Crystal  Symmetry  Functional  Result
HfGe2O6  C2/c  r²SCAN+rVV10  cell volume per atom 14 Å^3/atom
RbO3  P21  r²SCAN+rVV10  ρ_calc 3.28 g cm⁻³; E_compound − E_competing phases 43 meV per atom; atomisation energy per atom 3.03 eV per atom
MgHgO2 (magnesium mercury oxide)  R-3m  HSE06  total magnetic moment per atom 0.0 Bohr magnetons per atom
Hf2CdN (hafnium cadmium nitride)  P6_3/mmc  r2SCAN  calculated band-gap energy 0.0 eV